Crystal	Space group	System	Functional	Remark	Result
cubic carbon	Fd3̄m	Au_C center, charge -1, spin 1, about C3v symmetry, nucleus: C with 4 C at 1.50 to 1.57 Å, 2.57 Å from the atom with the most spin, mean of 6 alike	HSE06	-	isotropic ¹³C hyperfine coupling constant -6.40 MHz; ¹³C anisotropic hyperfine parameter b (A∥ = a + 2b) -0.49 MHz; Voronoi atomic spin population ρ 0.008 electrons; integrated s spin density inside the atomic PAW sphere -0.002 electrons; p contribution to the site's PAW-sphere spin magnetisation -0.009 electrons
4H-silicon carbide	P6₃mc	P_C-P_Si pair, 4H polytype, charge +1, spin 1/2, on the hexagonal site of C and the quasi-cubic site of Si, about Cs symmetry, nucleus: C with 1 P at 1.79 Å and 3 Si at 1.90 to 1.93 Å, 1.79 Å from the atom with the most spin, mean of 2 alike	DD-PBE0 on HSE06 geometries	this charge is never the stable one	isotropic ¹³C hyperfine coupling constant 25.1 MHz; ¹³C anisotropic hyperfine parameter b (A∥ = a + 2b) 1.95 MHz; Voronoi atomic spin population ρ 0.030 electrons